compound	case	method	remark	Bader charge on Sr at the site of attack [e]	net Bader charge on the departing O [e]	AIM charge on the attacking hydrogen atom from the reactant molecule [e]	QTAIM charge of the transferred H atom [e]
amorphous SrTiO3	reaction Sr-O + H2 → Sr-H + H-O of one molecule with one Sr-O bond, at one 2.59 Å bond picked as typical, with the attacked Sr bonded to 7 O, and the leaving O to 1 Ti and 3 Sr at angles of 89°, 97° and 110° to the bond, in the product	r2SCAN+rVV10	a learned potential made the glass; other bonds change too; reducing the cations instead may be far more favourable; the attacked bond doesn't fully break	1.63	-1.36	-0.55	0.63